{"compound": "dissociation of adsorbed CH₃OH to adsorbed CH₃O and H on Ir(211) with 1.6 preadsorbed acetylacetonate ligands per nm²", "system": "1.82 nm² cell, acac: acetylacetonate", "method": "harmonic transition-state theory on rev-vdW-DF2", "remark": "this method missed its lab check on clean surfaces' barriers; the layer has a lower arrangement that the search missed; the barrier may be too high, as the path starts above the reactants' lowest state; the search may have missed a lower arrangement of the layer; any barrier to entering the layer is left out", "log10 γ (reaction probability per gas-phase collision with the surface, no blocking by the layer, 300 °C)": -0.9}
{"compound": "N₂H₄* dissociation to 2 NH₂* on the Mo(110) surface covered with 12.5 CO per nm²", "system": "surface cell area 1.12 nm²", "method": "harmonic transition-state theory on optB88-vdW//rev-vdW-DF2", "remark": "the same calculation in rev-vdW-DF2 missed its lab check on clean surfaces' barriers; any barrier to entering the layer is left out", "log10 γ (reaction probability per gas-phase collision with the surface, no blocking by the layer, 300 °C)": -2.4}
{"compound": "the reaction Ru(dmpd)2* → Ru(CH3C(CH)CHC(CH2)CH3)(dmpd)* + H* on Ru(0001) precovered with 1.3 dmpd per nm²", "system": "1.59 nm² cell, dmpd: 2,4-dimethylpentadienyl", "method": "harmonic transition-state theory on rev-vdW-DF2", "remark": "this method missed its lab check on clean surfaces' barriers; any barrier to entering the layer is left out; may be too fast, as any rise to the separated fragments isn't counted", "log10 γ (reaction probability per gas-phase collision with the surface, no blocking by the layer, 300 °C)": 0.0}
{"compound": "reaction H2* → 2 H* on Si-terminated TaSi2(10-12) precovered with 15.7 H per nm²", "system": "surface cell area 1.53 nm²", "method": "harmonic transition-state theory on rev-vdW-DF2", "remark": "this method missed its lab check on clean surfaces' barriers; the layer has a lower arrangement that the search missed; the surface itself rearranges; counts from the reactant's rearranged layer; the search may have missed a lower arrangement of the layer; DFT didn't follow the whole path", "log10 γ (reaction probability per gas-phase collision with the surface, no blocking by the layer, 300 °C)": -10.8}
{"compound": "elementary step Si₂H₆* → SiH₃SiH₂* + H* on the Si termination of tetragonal WSi₂(112) at 8.0 nm⁻² Cl precoverage", "system": "surface cell area 1.24 nm²", "method": "harmonic transition-state theory on optB88-vdW//rev-vdW-DF2", "remark": "the same calculation in rev-vdW-DF2 missed its lab check on clean surfaces' barriers; the layer has a lower arrangement that the search missed; the saddle has no imaginary mode on a rigid slab; the surface itself rearranges; may include a further rebuilding of the surface; any barrier to entering the layer is left out", "log10 γ (reaction probability per gas-phase collision with the surface, no blocking by the layer, 300 °C)": -8.9}
{"compound": "reaction CH4* → CH3* + H* on Si-terminated MnP-type RhSi(011) (axes b < a < c) precovered with 8.8 CH3 per nm²", "system": "surface cell area 1.58 nm²", "method": "harmonic transition-state theory on optB88-vdW//rev-vdW-DF2", "remark": "the same calculation in rev-vdW-DF2 missed its lab check on clean surfaces' barriers; the layer has a lower arrangement that the search missed; the barrier may be too high, as the path starts above the reactants' lowest state; counts from the reactant's rearranged layer; the top may be too high, as its layer is in a higher form than the reactant's; the search may have missed a lower arrangement of the layer; the barrier may be too low, as DFT didn't follow the whole path", "log10 γ (reaction probability per gas-phase collision with the surface, no blocking by the layer, 300 °C)": -18.9}
{"compound": "reaction Ru(dmbd)(CO)3* → Ru(dmbd)(CO)2* + CO* on Al-terminated RuAl(100) precovered with 14.9 Al per nm²", "system": "1.61 nm² cell, dmbd: 2,3-dimethylbutadiene", "method": "harmonic transition-state theory on RPBE//rev-vdW-DF2", "remark": "the saddle has no imaginary mode on a rigid slab; the surface itself rearranges; the layer is metastable; the saddle is mainly another motion than the bond's breaking; may be too fast, as any rise to the separated fragments isn't counted", "log10 of the probability of reaction per surface impingement from the gas at 300 °C": -19.8}
{"compound": "the reaction TiCl4* → TiCl3* + Cl* on Si-terminated C54-TiSi2(111) precovered with 17.6 H per nm²", "system": "1.36 nm² cell", "method": "harmonic transition-state theory on rev-vdW-DF2", "remark": "this method missed its lab check on clean surfaces' barriers; the layer has a lower arrangement that the search missed; the barrier may be too high, as the path starts above the reactants' lowest state; the surface itself rearranges; the search may have missed a lower arrangement of the layer; may include a further rebuilding of the surface; may be too fast, as any rise to the separated fragments isn't counted", "log10 γ (reaction probability per gas-phase collision with the surface, no blocking by the layer, 300 °C)": -7.1}
{"compound": "surface step Mo(CO)₆* → Mo(CO)₅* + CO* on Si-terminated tetragonal MoSi₂(112) with a preadsorbed Mo coverage of 19.4 nm⁻²", "system": "surface cell area 1.65 nm²", "method": "harmonic transition-state theory on RPBE//rev-vdW-DF2", "remark": "only an estimate, as no saddle converged; may be too fast, as any rise to the separated fragments isn't counted", "log10 of the probability of reaction per surface impingement from the gas at 300 °C": 0.0}
{"compound": "HCOOH* dissociation to COOH* + H* on F/Rh(111) with 9.9 F atoms/nm²", "system": "surface cell area 1.01 nm²", "method": "harmonic transition-state theory on r2SCAN+rVV10//rev-vdW-DF2", "remark": "the same calculation in rev-vdW-DF2 missed its lab check on clean surfaces' barriers; the barrier may be too high, as the path starts above the reactants' lowest state; any barrier to entering the layer is left out; the slab's lower magnetic state isn't used", "log10 γ (reaction probability per gas-phase collision with the surface, no blocking by the layer, 300 °C)": -0.1}
{"compound": "the reaction SiHCl3* → SiHCl2* + Cl* on Si-terminated NiSi2(111) precovered with 15.6 Si per nm²", "system": "1.15 nm² cell", "method": "harmonic transition-state theory on RPBE//rev-vdW-DF2", "remark": "the saddle is mainly another motion than the bond's breaking", "log10 of the probability of reaction per surface impingement from the gas at 300 °C": -13.5}
{"compound": "TiF₃–F bond-breaking step TiF₄* → TiF₃* + F* on Al-terminated Al₃Ti(110) with 5.7 C₂H₅ nm⁻² preadsorbed", "system": "surface cell area 1.4 nm²", "method": "harmonic transition-state theory on optB88-vdW//rev-vdW-DF2", "remark": "the same calculation in rev-vdW-DF2 missed its lab check on clean surfaces' barriers; the barrier may be too high, as the path starts above the reactants' lowest state; the saddle has no imaginary mode on a rigid slab; the layer rearranges into a higher form than its reference, and a lower one may exist; any barrier to entering the layer is left out; may be too fast, as any rise to the separated fragments isn't counted", "log10 γ (reaction probability per gas-phase collision with the surface, no blocking by the layer, 300 °C)": -5.5}